Calculated properties

- V8FeNi7Cu8 (Pm): r2SCAN meta-GGA net moment 0.00 μB/atom
- TiO(SO4)·H2O (P212121, no. 19): r2SCAN meta-GGA net moment 0.00 μB/atom
- InTaSe2 (P-6m2, no. 187): r2SCAN meta-GGA net moment 0.00 μB/atom
- Rb2Sc2HfO6 (P63/mcm, no. 193): r2SCAN meta-GGA net moment 0.00 μB/atom
- La4Cu2O4(SO4)Se2 (Ccce, no. 68): r2SCAN meta-GGA net moment 0.00 μB/atom
- BaCoGeO (P4/nmm, no. 129): r2SCAN+rVV10 net moment 0.00 μB/atom
- La4Bi3Te (I4/mmm): r2SCAN+rVV10 net moment 0.00 μB/atom
- LiSrCaMg2AlN4 (C2/m, no. 12): r2SCAN meta-GGA net moment 0.00 μB/atom
- La4Ti3O12 (R-3, no. 148): HSE06 hybrid DFT net moment 0.00 μB/atom
- PbSnNb2S4 (P3m1, no. 156): r2SCAN meta-GGA net moment 0.00 μB/atom
- NaGd2Al3Si2O12 (I41/acd, no. 142): r2SCAN meta-GGA (remark: the magnetic order is undecided) net moment 0.00 μB/atom
- Li4NiHfO6 (C2, no. 5): r2SCAN meta-GGA net moment 0.00 μB/atom
- Ag2CO3 (P21/m): r2SCAN meta-GGA net moment 0.00 μB/atom
- ZrPb2 (I4/mcm): r2SCAN meta-GGA net moment 0.00 μB/atom
- CaZn(CO3)2 (P-4n2, no. 118): PBE0 net moment 0.00 μB/atom
- spinel CdAl2O4 (Fd-3m): HSE06 hybrid DFT net moment 0.00 μB/atom